Calculated properties

| compound | space group | system | theory | result |
|---|---|---|---|---|
| rhombohedral Cs2FI | R-3m | at 1.5 GPa | PBE | computed smallest direct gap 3.702 eV |
| GeSi3 | R3m | at 1 GPa | GW (G₀W₀@PBE) | computed smallest direct gap 1.806 eV |
| ZnHfO3 | R3c | - | PBE0@PBE | computed smallest direct gap 6.217 eV |
| cubic potassium rubidium manganese fluoride KRbMn2F6 | Fm-3m | - | HSE06 | computed smallest direct gap 5.392 eV; largest spin moment on one atom 4.628 μB |